First-principles data

crystal	system	theory	remark	mean position of the Te p level within the valence band, referenced to Ev [eV]	bottom of the Te p level in the valence band (above the valence band edge) [eV]	top of the Te p level in the valence band above the valence band edge [eV]	filling of the Te p level in the valence band [%]	share on Te of the Te p level in the valence band [%]
InN (P63mc) at a doping level of 2.0×10²¹ cm⁻³ (6.25% substitution of N by Te)	neutral dopants arranged periodically, fixed undoped r2SCAN cell, without spin-orbit interaction	HSE06 on r2SCAN geometries	not checked against measurements	-0.22	-0.30	0.00	100	29